Simulation summary

formula & system & theory & remark & ΔΔE_TS (covered − clean, each vs. gas phase) [eV] \\
\hline
reaction Ir(cod)(Cp)* → Ir(cyclo[CCHCHCHCH])(cod)* + H* on Ir(211) precovered with 7.7 CO per nm² & 1.82 nm² cell, cod: 1,5-cyclooctadiene & optB88-vdW//rev-vdW-DF2 & the same calculation in rev-vdW-DF2 missed its lab check on clean surfaces' barriers; the saddle has no imaginary mode on a rigid slab; the barrier may be too low, as DFT didn't follow the whole path; the clean surface was searched harder than the layer; it binds differently on the clean surface; the clean surface's value is doubtful & 1.64 \\
reaction Ru(CH2CHCHCH2)(PhEt)* → Ru(CH2CHCHCH)(PhEt)* + H* on Ru(10-15) precovered with 5.9 NH per nm² & 1.69 nm² cell, PhEt: ethylbenzene & rev-vdW-DF2 & this method missed its lab check on clean surfaces' barriers; the layer rearranges into a higher form than its reference, and a lower one may exist; the search may have missed a lower arrangement of the layer; it binds differently on the clean surface & 1.71 \\
surface step MoO$_2$Br$_2$* + B* → MoO$_2$Br* + BBr* on an Mo(321) slab carrying 16.2 preadsorbed B atoms per nm² & 1.11 nm² cell & r2SCAN+rVV10//rev-vdW-DF2 & the same calculation in rev-vdW-DF2 missed its lab check on clean surfaces' barriers; the search may have missed a lower arrangement of the layer & 3.41 \\
SiH$_3$N(CH$_3$)$_2$* dissociation into SiH$_2$N(CH$_3$)$_2$* and H* on Si-terminated NbSi$_2$(10$\bar{1}$2) with 16.3 preadsorbed F atoms per nm² & 1.53 nm² cell & RPBE//rev-vdW-DF2 & the layer has a lower arrangement that the search missed; the surface itself rearranges; the layer rearranges into a higher form than its reference, and a lower one may exist; may include a further rebuilding of the surface; it binds differently on the clean surface & 1.86 \\
reaction Rh(C2H4)2(acac)* → Rh(C2H4)2* + acac* on Rh(111) precovered with 15.9 Zn per nm² & 1.57 nm² cell, acac: acetylacetonate & optB88-vdW//rev-vdW-DF2 & the same calculation in rev-vdW-DF2 missed its lab check on clean surfaces' barriers; DFT didn't follow the whole path; it binds differently on the clean surface & 1.71 \\